DFT results

transition-state theory on HSE06-D3(BJ)//r2SCAN+rVV10 (no better than guessing on published processes) gives the initial uptake of HfCl4 after the inhibitor trimethoxy(propyl)silane (100 Pa; a full layer wherever it stays) on 2×1 reconstruction of Si(100) saturated with one H per dimer atom, compared against amorphous SiO2 carrying 4.1 OH per nm² (precursor at 10 Pa) (remark: r2SCAN+rVV10 missed its lab check on sticking probabilities; first steps on ideal surfaces, not a film's selectivity; one patch of a glass that a learned potential made; the limits are for a further step that takes 1 s or no time; the slab has a lower form; this approach missed its lab check on selectivity) a lower limit of log₁₀[r_uptake(H-terminated Si)/r_uptake(SiO2)] at 150 °C of -16.5, a lower limit of log₁₀[r_uptake(H-terminated Si)/r_uptake(SiO2)] at 250 °C of -14.2, a lower limit of log₁₀[r_uptake(H-terminated Si)/r_uptake(SiO2)] at 350 °C of -12.5, an upper bound on log₁₀[r_uptake(H-terminated Si)/r_uptake(SiO2)] at T = 150 °C of -10.7, an upper bound on log₁₀[r_uptake(H-terminated Si)/r_uptake(SiO2)] at T = 250 °C of -9.5 and an upper bound on log₁₀[r_uptake(H-terminated Si)/r_uptake(SiO2)] at T = 350 °C of -8.6.